Computed values

Crystal	Space group	Theory	Formation energy [eV per atom]
SrCo2GeAs	I4mm	DFT-r2SCAN	-0.48
rhombohedral Zr3NbAl8	No. 160	DFT-r2SCAN	-0.54
trigonal NaPbCrF6	No. 163	r²SCAN+U	-2.91
rhombohedral AgVBr6	No. 148	r²SCAN+rVV10	-0.66
triclinic C16H8Fe3N2O9S2	No. 2	r²SCAN+rVV10	-0.42
monoclinic SrLaAgTe3	No. 11	r²SCAN+rVV10	-1.48
orthorhombic Nd11Ni4In9	No. 65	DFT-r2SCAN	-0.58
monoclinic V6Cr2Ga	No. 12	DFT-r2SCAN	-0.03
orthorhombic MgHfPt	No. 62	DFT-r2SCAN	-0.85
orthorhombic Ru2ZnP	No. 63	DFT-r2SCAN	-0.44
SrSmCuS3	Pnma	DFT-r2SCAN	-1.94
hexagonal Ca3PtIn3Ge2	No. 189	DFT-r2SCAN	-0.77